[DFT (r2SCAN)] Sc4AuC2As (space group P-6m2, No. 187): bare conduction-electron plasma energy E_p = 3.52 eV, smallest principal value of unscreened ħω_p = 0.49 eV, position of the lowest plasmon resonance = 12.67 eV, solar absorptance of an opaque sample = 50 %, light transmittance τ_v of a 10 nm layer = 19 %, hyperbolic window width = 0.46 eV
[DFT (r2SCAN)] MnPtSi (space group P-6m2): bare conduction-electron plasma energy E_p = 5.68 eV, smallest principal value of unscreened ħω_p = 5.43 eV, position of the lowest plasmon resonance = 11.51 eV, solar absorptance of an opaque sample = 45 %, light transmittance τ_v of a 10 nm layer = 25 %, hyperbolic window width = 0.00 eV